First-principles data

Crystal  System  Method  Remark  d_Si-N (new bond, product state) [Å]
a-Si₃N₄ with 4.3 NH₂/nm² and 4.3 NH/nm²  reaction N-H* + SiH3(nBu) → N-SiH2(nBu)* + H2 (SiH3(nBu) = butylsilane), in-plane cell area 1.16 nm²  r2SCAN+rVV10  its edge-sharing tetrahedra may be unusually reactive; one patch of a glass that a learned potential made; the slab has a lower form  1.72